Q: What does DFT-PBEsol give for CCl₂N₂Pb₂ [C2/m, no. 12]?
A: The minimum optical phonon frequency ω_min at the Γ point (imaginary modes negative) is 49.91 cm^-1.

Q: What does DFT-PBEsol give for Bi₂MnO₆ [P3̄1m, no. 162] (remark: not the ground state)?
A: The minimum optical phonon frequency ω_min at the Γ point (imaginary modes negative) is -43.07 cm^-1.